With r²SCAN, we obtain for orthorhombic V₆W₅Mn (space group Immm, #71) a net magnetization of 0.00 Bohr magnetons per atom.